Calculated properties

beta-Ga2O3, calcium-chlorine pair (Ca_Ga–Cl_O), charge +2, spin 1, on the Ga site with 4 O at a mean 1.84 Å and the O site with 3 Ga at a mean 1.91 Å, about C1 symmetry, nucleus: Ga with 6 O at 1.88 to 2.07 Å, 3.89 Å from the atom with the most spin / DD-PBE0 on HSE06 geometries / C_Q(⁶⁹Ga): -28.3 MHz / Voronoi spin population of the atom: -0.011 electrons
N DB with two Si back bonds near the Si3N4/Al0.25Ga0.75N interfaces on the polar faces, depth 1.8 Å in a-Si3N4 from interface 2 with the N face (000-1) of Al0.25Ga0.75N / HISS (remark: one site in one model; shallow levels aren't counted) / equilibrium charge state with E_F = E_VBM of Al0.25Ga0.75N: 0.00 e / most stable defect charge when the Fermi energy is at the bottom of the Al0.25Ga0.75N conduction band: -1 e
Re diffusion in bulk fcc Rh / DFT (PBEsol) (remark: the same calculation in r2SCAN missed its lab check; not relaxed in its magnetic state) / E_m(Re_Rh–V_Rh): 2.84 eV
Si3H8 adsorbed on Si-terminated Mo3Si(110) precovered with 3.7 PF3 per nm², 1.35 nm² cell / rev-vdW-DF2 (remark: this method missed its lab check on clean surfaces; the layer rearranges into a higher form than its reference, and a lower one may exist; it may split as it lands) / coverage-induced change in adsorption energy from the clean surface (positive if weaker): 0.75 eV